MgHgSeTe (R3m) was studied in SevenNet-0 (machine-learned potential), where its elastic constant C44 equals 10.20 GPa, its Poisson's ratio (Hill average) equals 0.370, its longitudinal speed of sound in a polycrystal equals 3.057 km/s, its transverse speed of sound in a polycrystal equals 1.390 km/s and its elastic Debye temperature equals 146.6 K.
Within PET-OMAD-S (machine-learned potential), trigonal ordered Hg0.5Zn0.5Se0.5Te0.5 (P3m1, trigonal) is found to have an elastic constant C44 of 14.61 GPa, a Poisson's ratio (Hill average) of 0.350, a longitudinal speed of sound in a polycrystal of 3.141 km/s, a transverse speed of sound in a polycrystal of 1.507 km/s and an elastic Debye temperature of 165.5 K.
Within PET-OMat-S (machine-learned potential), trigonal SnGeSi4 (P3m1, trigonal) is found to have an elastic constant C44 of 40.56 GPa, a Poisson's ratio (Hill average) of 0.229, a Vickers hardness (empirical estimate) of 6.857 GPa, a longitudinal speed of sound in a polycrystal of 5.979 km/s, a transverse speed of sound in a polycrystal of 3.545 km/s and an elastic Debye temperature of 409.5 K.
In6AlP5As2 (R3m) was studied in GFN1-xTB (tight binding), where its elastic constant C44 equals 17.55 GPa.
tetragonal Ti3Pt2NiGe3 (I-4m2, tetragonal) was studied in MACE-MPA-0 (machine-learned potential), where its elastic constant C44 equals 68.20 GPa, its Poisson's ratio (Hill average) equals 0.341, its longitudinal speed of sound in a polycrystal equals 5.053 km/s, its transverse speed of sound in a polycrystal equals 2.480 km/s and its elastic Debye temperature equals 321.5 K.
Within MACE-MPA-0 (machine-learned potential), rhombohedral ordered In0.5GaAl0.5O3 (R3, rhombohedral) is found to have an elastic constant C44 of 73.66 GPa, a Poisson's ratio (Hill average) of 0.300, a longitudinal speed of sound in a polycrystal of 7.002 km/s, a transverse speed of sound in a polycrystal of 3.745 km/s and an elastic Debye temperature of 571.5 K.
tetragonal MnFe2Pt4Ni5 (P4mm, tetragonal) was studied in PET-OMat-S (machine-learned potential), where its elastic constant C44 equals 130.8 GPa and its Poisson's ratio (Hill average) equals 0.271.
tetragonal MoNi (P4/mmm, tetragonal) was studied in SevenNet-l3i5 (machine-learned potential), where its elastic constant C44 equals 112.8 GPa, its Poisson's ratio (Hill average) equals 0.405, its longitudinal speed of sound in a polycrystal equals 6.050 km/s, its transverse speed of sound in a polycrystal equals 2.422 km/s and its elastic Debye temperature equals 345.9 K.
NbRu2Al (P4/mmm) was studied in MACE-MPA-0 (machine-learned potential), where its elastic constant C44 equals 107.3 GPa, its Poisson's ratio (Hill average) equals 0.304, its longitudinal speed of sound in a polycrystal equals 6.846 km/s, its transverse speed of sound in a polycrystal equals 3.631 km/s and its elastic Debye temperature equals 490.4 K.
Within SevenNet-l3i5 (machine-learned potential), TaMoN2 (P-3m1) is found to have an elastic constant C44 of 56.94 GPa.
Within optB88-vdW, hexagonal Y4Sb2S3 (P-6m2, hexagonal) (remark: doubtful: differences from other cells or methods may come from unequal k-meshes, smearings or other settings) is found to have an elastic constant C44 of 36.68 GPa, a Poisson's ratio (Hill average) of 0.287, a longitudinal speed of sound in a polycrystal of 4.774 km/s, a transverse speed of sound in a polycrystal of 2.610 km/s and an elastic Debye temperature of 286.6 K.
Within PBE, rhombohedral ordered Al0.5In1.5O3 (R3, rhombohedral) is found to have an elastic constant C44 of 65.63 GPa, a highest zone-centre vibration of the computed cell of 607.0 cm⁻¹, a Poisson's ratio (Hill average) of 0.307, a longitudinal speed of sound in a polycrystal of 6.328 km/s, a transverse speed of sound in a polycrystal of 3.339 km/s and an elastic Debye temperature of 485.9 K.